HSE12s run on ordered Pd2AgZn0.5Hg0.5 (Pmmm), 3/3 superlattice finished: average DOS within approximately ±0.4 eV of the Fermi level = 0.188 states/eV per atom
TPSS run on ordered Mo0.5W0.5 (P4/nmm), 4/4 superlattice finished: average DOS within approximately ±0.4 eV of the Fermi level = 0.577 states/eV per atom
r2SCAN run on hcp Y finished: average DOS within approximately ±0.4 eV of the Fermi level = 1.640 states/eV per atom
PBEsol+SOC run on Co2Al2SiGe (P4mm), 1 + 1 superlattice (remark: doubtful) finished: magnetic moment per atom = 0.09 Bohr magnetons per atom
r2SCAN run on ordered SrSi0.5Ge0.5O3 (P4/mmm), 1/1 superlattice finished: R at 589 nm = 11.40 %, optical constant n at 589 nm = 2.020, k at 589 nm = 0.000, optical constant n at 193 nm = 2.114, k at 193 nm = 0.116
MACE-MPA-0 (machine-learned potential) run on Ru3Ti2Sb2 (R3m) finished: arithmetic mean of the Voigt and Reuss shear moduli = 88.03 GPa, aggregate Young's modulus Y (VRH) = 232.7 GPa, C11 = 346.5 GPa, C12 = 151.1 GPa, C13 = 158.0 GPa, C33 = 327.8 GPa
PBEsol run on Ni3PdCo2 (P3m1) finished: average DOS within approximately ±0.4 eV of the Fermi level = 1.290 states/eV per atom, spin polarization near the Fermi level = -65.72 %, largest on-site spin moment = 1.768 μB
r2SCAN run on InZr2N (R-3m) (remark: doubtful) finished: cell parameter along the c axis = 22.48 Å